r2SCAN meta-GGA predicts that a Zn atom (neighbours O at 1.89, 1.89 and 2.12 Å; H at 1.65 Å; nearest metal Ga at 2.89 Å; 1.65 Å from the defect) at an O vacancy holding one H (charge 0; as H on metal; the missing O was bonded to 2 Ga and 1 Zn; nearest metals Ga at 1.7 Å, Ga at 1.8 Å, Zn at 2.0 Å, Zn at 3.8 Å and In at 3.8 Å) in InGaZnO4 in the amorphous phase (remark: not checked against measurements; a learned potential made the glass; it may ionize in a larger cell; the isotropic part lacks core polarization; this form is never the stable one in HSE06) has an isotropic ⁶⁷Zn hyperfine coupling of 38.9 MHz, a principal ⁶⁷Zn hyperfine value (smallest in size) of 33.6 MHz, a principal ⁶⁷Zn hyperfine value (middle in size) of 35.7 MHz and a principal ⁶⁷Zn hyperfine value (largest in size) of 47.2 MHz.
LAK on r2SCAN geometries predicts that a Zn atom (neighbours O at 1.86, 1.89 and 1.97 Å; nearest metal In at 3.06 Å; 2.17 Å from the defect) at an O vacancy with one H 3.4 Å away (charge 0; as H on metal; the missing O was bonded to 2 In and 2 Ga; the metals nearest to the vacant site are Ga at 1.9 Å, In at 2.0 Å, Zn at 2.2 Å, Ga at 2.9 Å and Zn at 3.7 Å) in amorphous InGaZnO_x (In/Ga/Zn molar ratio 3/2/1) (remark: not checked against measurements; a learned potential made the glass; the isotropic part lacks core polarization; this form is never the stable one in HSE06) has an isotropic ⁶⁷Zn hyperfine coupling of 21.1 MHz, a principal ⁶⁷Zn hyperfine value (smallest in size) of 18.0 MHz, a principal ⁶⁷Zn hyperfine value (middle in size) of 19.3 MHz and a principal ⁶⁷Zn hyperfine value (largest in size) of 26.1 MHz.
LAK on r2SCAN geometries predicts that a Zn atom (neighbours O at 1.92, 1.96, 2.05 and 2.08 Å; nearest metal Ga at 2.82 Å; 5.16 Å from the defect) at an O vacancy (charge +1; the missing O was bonded to 2 Ga and 1 Zn; nearest metals Ga at 1.9 Å, Zn at 2.2 Å, Ga at 2.7 Å, Ga at 3.1 Å and Ga at 3.3 Å) in amorphous Ga-Zn oxide (Ga:Zn = 2:1) (remark: not checked against measurements; a learned potential made the glass; the isotropic part lacks core polarization; this form is never the stable one in HSE06) has an isotropic ⁶⁷Zn hyperfine coupling of 14.5 MHz, a principal ⁶⁷Zn hyperfine value (smallest in size) of 13.6 MHz, a principal ⁶⁷Zn hyperfine value (middle in size) of 13.9 MHz and a principal ⁶⁷Zn hyperfine value (largest in size) of 15.9 MHz.
HSE06 on r2SCAN geometries predicts that the metal with the most spin at an O vacancy holding one H (charge 0; with one electron trapped on metals) in amorphous In-Ga-Zn oxide (In:Ga:Zn = 1:3:6) (remark: not checked against measurements; a learned potential made the glass; the isotropic part lacks core polarization; such forms are almost never the stable ones; most sites may ionize in a larger cell) has an isotropic ⁶⁷Zn hyperfine coupling (mean over 8 sites where that is Zn) of 343 MHz, an isotropic ⁶⁷Zn hyperfine coupling (lowest of 8 sites where that is Zn) of 262 MHz, an isotropic ⁶⁷Zn hyperfine coupling (highest of 8 sites where that is Zn) of 474 MHz and a scatter (1σ) of the isotropic ⁶⁷Zn hyperfine coupling (over 8 sites where that is Zn) of 76 MHz.